| Compound | Symmetry | System | Theory | Remark | Result |
|---|---|---|---|---|---|
| UAu₂(101̄0) surface | P6/mmm | d_slab = 12.4 Å | GAM | not the ground state | average DOS within approximately ±0.2 eV of the Fermi level 1.635 states/eV per atom; spin polarisation of the electronic states near the Fermi level 69.36 %; largest local magnetic moment (spin contribution) 3.260 μB |
| AuIn₃(001) surface | Pmmn | d_slab = 18.1 Å | HSE06 | - | calculated bandgap energy 0.00 eV |
| Au3Cu | Pm-3m | Ta substituting for Au, 1 in 24 | r²SCAN | - | substitution energy E_sub 0.60 eV |
| HfPd6Al | P4/mmm | neutral Pd vacancy (next to 2 Al, 2 Hf and 8 Pd), 32-atom cell, from the pure elements | HSE06 | doubtful: it includes the strain energy of another functional's geometry | formation enthalpy 2.06 eV |
| W2SeTe3 | P-6m2 | Bi substituting for W (site 1 of 3), 1 in 12 | r²SCAN | doubtful: the moment doesn't fit the electron count, so bands are partly filled on this k-mesh | calculated gap between the highest occupied and lowest unoccupied levels 0.000 eV |
| Na₂TiTeO₆(112̄0) surface | R3̄ | d_slab = 10.8 Å | HSE06 | - | CBM depth below vacuum 3.98 eV |
| CrCdO6I | P312 | (11-20) surface, 5.1 Å film | PET-OMat-S (machine-learned potential) | not the ground state | specific surface energy 0.68 J/m2 |
| Fe₁₁Si₅ | Pm3̄m | - | r2SCAN-L | - | average DOS within approximately ±0.4 eV of the Fermi level 0.851 states/eV per atom; spin polarisation of the electronic states near the Fermi level 19.12 %; largest local magnetic moment (spin contribution) 2.619 μB |